Simulation summary

amorphous SiO₂ surface with an OH density of 4.1 nm⁻², reaction Ru(dmbd)(CO)3 → Ru(dmbd)(CO)2* + CO (Ru(dmbd)(CO)3 = tricarbonyl(2,3-dimethylbutadiene)ruthenium) at a full inhibitor layer of bis(dimethylamino)dimethylsilane (bound by SiMe2(NMe2)2 + H* → SiC4H12N* + C2H7N; 2.1 per nm²), 1.45 nm² cell, gas at 10 Pa by transition-state theory on rev-vdW-DF2//r²SCAN+rVV10 (remark: not checked against measurements; one patch of a glass that a learned potential made; the slab has a lower form; with estimated vibrations) -> log10 of the net rate per site in s⁻¹, ignoring competing reactions (150 °C) -24.7, log10 of the net rate per site in s⁻¹, ignoring competing reactions (250 °C) -20.7, log10 of the net rate per site in s⁻¹, ignoring competing reactions (350 °C) -17.9